Computed values

[hybrid DFT (HSE06)] Tl3MnO6 (R-3, No. 148): net spin moment = 0.1 μB per atom
[DFT (r2SCAN)] AuBe5-type ZrNi5 (F-43m): net spin moment = 0.3 μB per atom
[DFT (r2SCAN)] Ba10Cu5O17 (Immm, No. 71) (remark: the magnetic order is undecided): net spin moment = 0.0 μB per atom
[DFT (r2SCAN)] MnAl5 (P-62m, No. 189): net spin moment = 0.0 μB per atom
[hybrid DFT (HSE06)] In2O3 (Ima2, No. 46): net spin moment = 0.0 μB per atom
[DFT (r2SCAN)] Li2PbO3 (C2/c): net spin moment = 0.0 μB per atom
[r2SCAN+rVV10] Mg2ZnTe3 (Cc): net spin moment = 0.0 μB per atom
[DFT (r2SCAN)] ilmenite-type LiNbO3 (R-3): net spin moment = 0.0 μB per atom
[DFT (r2SCAN)] Ba2HCl2F (P4/nmm, No. 129): net spin moment = 0.0 μB per atom
[r2SCAN+rVV10] TlAgCdTe3 (Cm, No. 8): net spin moment = 0.0 μB per atom
[r2SCANh] BaS2 (C2/c, No. 15): net spin moment = 0.0 μB per atom
[DFT (r2SCAN)] Hf5CoSn3 (P63/mcm): net spin moment = 0.1 μB per atom
[DFT (r2SCAN)] Sc2Rh5BeB2 (P4/mbm): net spin moment = 0.0 μB per atom
[DFT (r2SCAN)] Nb4Fe3 (P6/mmm, No. 191): net spin moment = 0.8 μB per atom
[DFT (r2SCAN)] CdIn2SiAs4 (I-42m, No. 121): net spin moment = 0.0 μB per atom
[DFT (r2SCAN)] MgGa2SiN4 (I-42m): net spin moment = 0.0 μB per atom